{"formula": "Sb2S3", "sg": "R-3m", "case": "-1% biaxial strain in the (0001) plane", "xc": "PBE+D3(BJ)", "strain normal to the (0001) plane [%]": 0.989}
{"formula": "WN", "sg": "P63/mmc", "case": "-3% biaxial strain in the (0001) plane", "xc": "PBEsol", "strain normal to the (0001) plane [%]": 1.763}
{"formula": "TiMoN2", "sg": "P-3m1, trigonal", "case": "(0001) biaxial strain, ε = +1.5%", "xc": "PBE", "strain normal to the (0001) plane [%]": -0.691}
{"formula": "2H-WSe2", "case": "(0001) biaxial strain, ε = +1.5%", "xc": "PBE+D3(BJ)", "strain normal to the (0001) plane [%]": -0.562}